Simulation summary

With PET-OMat-S (machine-learned potential), we obtain for Zn3Rh6NbHf2 (space group Immm) an elastic Debye temperature of 297.9 K.

With GGA-PBEsol, we obtain for SnSiGe2 (space group Pmm2) (-1.6% uniaxial strain along [100]) a volume of 24.6 Å³/atom.

Calculations on MoB3 (space group R-3m) (+1.6% biaxial strain in the (0001) plane) with HSE (remark: without LO-TO splitting) yield a highest zone-center phonon frequency of 922 cm-1.

Calculations on hcp Al (space group P63/mmc) with HSE yield a lowest optical phonon at the zone centre (negative if imaginary) of 142.5 cm⁻¹.

Calculations on Ga4N2PAs (space group I-42m) with PET-OMat-S (machine-learned potential) (remark: without LO-TO splitting) yield a highest zone-center phonon frequency of 482 cm-1.

Calculations on Y4Te3Se4 (space group C2/m) with MACE-MPA-0 (machine-learned potential) yield a shear modulus (Hill average) of 20.01 GPa, a Young's modulus (Hill average) of 51.87 GPa, a highest zone-centre vibration of the computed cell of 190.0 cm⁻¹, a Poisson's ratio (Hill average) of 0.296, a longitudinal speed of sound in a polycrystal of 3.632 km/s and a transverse speed of sound in a polycrystal of 1.954 km/s.

With GGA-PBEsol, we obtain for GaAlNP (space group P1) (+2.25% uniaxial deformation along [100]) (remark: without LO-TO splitting) a highest zone-center phonon frequency of 657 cm-1.

With r2SCAN+SOC, we obtain for WZrNb (space group Imma) a volume of 19.3 Å³/atom.

With r²SCAN, we obtain for NaRbBi2O4 (space group C2) a theoretical band gap of 2.47 eV.

With HSE, we obtain for BiZr2NaTe2 (space group R-3m) (pressurized to 4.5 GPa) a volume of 25.7 Å³/atom.

Calculations on LuBa2PO6 (space group Fm-3m) (-0.8% (001) biaxial strain) with r²SCAN yield a lowest optical phonon at the zone centre (negative if imaginary) of 140.3 cm⁻¹, a mean electronic relative permittivity of 4.166, a long-wavelength refractive index (mean over directions) of 2.041 and a birefringence (extraordinary less ordinary index) of 0.002.

With HISS, we obtain for Rh3PtGa2 (space group P2/m) (+2% biaxial strain in the (001) plane) a density of states within about 0.2 eV of the Fermi level of 0.433 states/eV per atom, an energy relative to the unstrained cell of 12.78 meV/atom and a mean in-plane stress, positive in tension of 6.650 GPa.

Calculations on ordered Hg0.25Mg0.75Te0.75Se0.25 (space group Pm) with LDA yield a longitudinal speed of sound in a polycrystal of 3.469 km/s, a transverse speed of sound in a polycrystal of 1.636 km/s and an elastic Debye temperature of 175.0 K.

Calculations on ordered Al0.25In0.75P (space group P-43m) (-3% uniaxial deformation along [111]) with GGA-PBEsol (remark: without LO-TO splitting) yield a highest zone-center phonon frequency of 413 cm-1.

Calculations on BaCaZn (space group P4/nmm) with GGA-PBEsol yield a bulk modulus of 20 GPa.

Calculations on Zn3CdMg2Te6 (space group P3m1) with r2SCAN+D4 yield a mean electronic relative permittivity of 6.719 and a long-wavelength refractive index (mean over directions) of 2.592.